Computed values

transition-state theory on rev-vdW-DF2//r²SCAN+rVV10 predicts that the reaction Y-O-H* + TiCl4 → Y-O-TiCl3* + HCl (next cycle's ligand exchange; following O-H* + YCp3 → O-Y(C5H5)2* + CpH and then O-Y(C5H5)2* + H2O → O-Y(C5H5)(OH)* + CpH and then O-Y(C5H5)(OH)* + H2O → O-Y(OH)2* + CpH; the grafted Y is bonded to three O and one OH of the surface) on α-cristobalite SiO2(101) with 4.9 single silanols per nm² (1.63 nm² cell) (remark: r2SCAN+rVV10 missed its lab check on barriers; a surface group had already gained or lost an atom, unlike in the equation; the products lie above the transition state; the starting fragment isn't quite the equation's) has a lg(k/s⁻¹) for passage over the barrier from the adsorbed state at 100 °C of 4.5, a lg(k/s⁻¹) for passage over the barrier from the adsorbed state at 200 °C of 6.2, a lg(k/s⁻¹) for passage over the barrier from the adsorbed state at 300 °C of 7.4 and a lg(k/s⁻¹) for passage over the barrier from the adsorbed state at 400 °C of 8.2.

PBEsol ΔSCF on r²SCAN geometries predicts that Sc on Si's site next to Si on C's site in 4H-SiC (P63mc) (4H polytype, charge +3, on the Si site with 4 C at 1.88 to 1.89 Å and the C site with 4 Si at 1.89 Å, atom: Si with 4 C at 1.82 to 1.91 Å, 1 Sc at 2.30 Å and 3 Si at 2.40 to 2.44 Å, part of the defect) (remark: such values missed their lab check; the frozen core may make Si's shifts 10 to 20% too large) has a Si 2p binding energy minus its site-averaged value in the defect-free lattice of 1.78 eV.

HISS gives a substitutional Tc impurity at the Ti site (TcTi) in antiferrodistortive TiSrO₃ (total magnetic moment 2 μB for q = +1 and 3 μB for q = 0) (remark: depends on the cell's size; may include a distortion of the host itself; such values missed their lab check) an energy released on relaxing charge state +1 from the equilibrium geometry of charge state 0 to its own of 1.06 eV, a S_HR in charge state +1, from the geometry of charge state 0 of 20, an effective phonon energy at charge +1, +1/0 configuration coordinate of 44 meV, an energy released on relaxing charge state 0 from the equilibrium geometry of charge state +1 to its own of 1.09 eV, a S_HR in charge state 0, from the geometry of charge state +1 of 21 and an effective phonon energy at charge 0, +1/0 configuration coordinate of 45 meV.

B3LYP-D4/C-PCM predicts that the second transition state in the aqueous cleavage of the Si-N bond of Si(NH2)3-NH2 (a cluster model of silicon nitride) by HF (6 further explicit waters, etchant at 1 mol/L, associative path; at this point: Si-N breaks) has a Si–N distance to the leaving group of 2.588 Å and a magnitude of the imaginary wavenumber of 82 cm-1.